Q: What does r2SCAN+rVV10 give for a vacuum-separated HfO2 (011) slab containing 8 cation planes and constructed from the non-centrosymmetric orthorhombic structure (space group Pca2_1) (c as the polar axis, 3 O removed from each side per 37 Å² cell, 2 F added for every O removed) (remark: not checked against measurements)?
A: The mean bond length of O bound to 3 cations (at the polarization's negative face) is 2.07 Å and the mean Bader charge of O bound to 3 cations (at the polarization's negative face) is -1.28 e.

Task: estimate the r2SCAN+rVV10 result for a free-standing (211) film of 5 cation layers cut from antipolar orthorhombic (Pbca) Hf0.5Zr0.5O2 (indexed on a 10.0 × 5.2 × 5.1 Å cell, Hf and Zr in alternate planes, with 8 H2O taken up on each face per 90 Å² cell) (remark: not checked against measurements; some molecules are loosely bound and turn easily; sensitive to the arrangement of H).
Answer: mean bond length of O bound to 3 cations (at the face with the higher vacuum level) 2.11 Å, mean Bader charge of O bound to 3 cations (at the face with the higher vacuum level) -1.31 e, mean bond length of O bound to 4 cations (at the face with the higher vacuum level) 2.17 Å, mean Bader charge of O bound to 4 cations (at the face with the higher vacuum level) -1.34 e, mean bond length of OH bound to 1 cation (at the face with the higher vacuum level) 2.15 Å and mean Bader charge of OH bound to 1 cation (at the face with the higher vacuum level) -0.70 e

Q: What does r2SCAN+rVV10 give for a free-standing (011) film of 8 cation layers cut from polar orthorhombic (Pca21) ZrO2 (polar axis c, with 3 H2O taken up on each face per 38 Å² cell) (remark: not checked against measurements)?
A: The mean bond length of O bound to 3 cations (at the polarization's negative face) is 2.08 Å, the mean Bader charge of O bound to 3 cations (at the polarization's negative face) is -1.29 e, the mean bond length of OH bound to 1 cation (at the polarization's negative face) is 2.06 Å, the mean Bader charge of OH bound to 1 cation (at the polarization's negative face) is -0.66 e, the mean bond length of OH bound to 2 cations (at the polarization's negative face) is 2.18 Å and the mean Bader charge of OH bound to 2 cations (at the polarization's negative face) is -0.71 e.